Calculated properties

Q: What does HSE06 hybrid DFT give for the Ti_{Hf}-F_{O} complex in o-HfO2 (space group Pca21, No. 29) (charge +2, spin 1/2, on the O site with 3 Hf at a mean 2.10 Å, about C1 symmetry, nucleus: Hf with 7 O at 2.02 to 2.33 Å, 2.33 Å from the atom with the most spin) (remark: hardly checked against measurements for such a metal; the electron may be partly the host's own; the isotropic part lacks core polarization)?
A: The isotropic ¹⁷⁷Hf hyperfine coupling a is -7.10 MHz and the axial ¹⁷⁷Hf hyperfine coupling b (A∥ = a + 2b) is 0.35 MHz.